Computed values

- Ti$_6$V$_4$Fe$_3$Ir$_3$Bi$_2$ (No. 119): r2SCAN (remark: the magnetic order is undecided) net magnetic moment 0.0 μB/atom
- Sc$_4$P$_3$ (No. 166): r2SCAN net magnetic moment 0.0 μB/atom
- CdI (No. 164): r2SCAN+rVV10 net magnetic moment 0.0 μB/atom
- ZnNiF6 (R-3): r2SCAN+rVV10 net magnetic moment 0.0 μB/atom
- YSc$_2$Ge$_6$SbTe$_{12}$ (No. 12): r2SCAN+rVV10 net magnetic moment 0.0 μB/atom
- hexagonal GaCuLa₄As₂F₂ (#194): PBEsol net magnetic moment 0.0 μB/atom
- Zn$_{12}$AuHf$_{11}$O$_{36}$ (No. 1): HSE06 (remark: the magnetic order is undecided) net magnetic moment 0.0 μB/atom
- Heusler Ru$_2$MnSi (No. 225): r2SCAN net magnetic moment 0.0 μB/atom
- Sc6InGa (P-6m2): r2SCAN net magnetic moment 0.5 μB/atom
- Al$_{17}$O$_{24}$(AsO$_4$) (No. 146): r2SCAN net magnetic moment 0.0 μB/atom
- Ca$_4$SbSe$_3$ (No. 71): r2SCAN+rVV10 net magnetic moment 0.0 μB/atom
- As$_2$Te$_3$ (No. 34): r2SCAN+rVV10 net magnetic moment 0.0 μB/atom
- NiGe$_2$ (No. 64): r2SCAN net magnetic moment 0.0 μB/atom
- B3AsO6 (C2/c): PBEsol net magnetic moment 0.0 μB/atom
- Ti$_2$NbC$_2$ (No. 15): r2SCAN net magnetic moment 0.0 μB/atom
- Cd$_2$GeSiN$_4$ (No. 7): HSE06 net magnetic moment 0.0 μB/atom
- Sr$_2$FeTiO$_6$ (No. 87): r2SCAN net magnetic moment 0.0 μB/atom
- MnPd$_2$Zn (No. 139): r2SCAN net magnetic moment 0.0 μB/atom
- InAl$_2$Te$_3$ (No. 12): HSE06+D3 net magnetic moment 0.0 μB/atom
- Ba$_4$AgGa$_5$Se$_{12}$ (No. 81): r2SCAN+rVV10 net magnetic moment 0.0 μB/atom
- ScIr$_3$Sn$_2$ (No. 187): r2SCAN net magnetic moment 0.0 μB/atom
- Cs2SrF4 (Cmce): r2SCAN+rVV10 net magnetic moment 0.0 μB/atom
- CsPd$_2$Se$_2$ (No. 139): r2SCAN net magnetic moment 0.0 μB/atom
- TlBaSn$_2$N$_2$ (No. 164): r2SCAN+rVV10 net magnetic moment 0.0 μB/atom